Simulation summary

amorphous indium gallium zinc oxide with an atomic ratio of In:Ga:Zn = 2:3:1, O atom (neighbours Ga at 1.85 Å (which has 4 O), Ga at 1.88 Å (4 O), Ga at 2.00 Å (5 O)), quenched structure 6, no defects, broadening of 1 eV, energy axis shifted so the ZnO peak matches experiment by r2SCAN with half a core hole (remark: not checked against measurements; a learned potential made the glass) -> σ_abs at the only O K-edge peak 1.26 Mb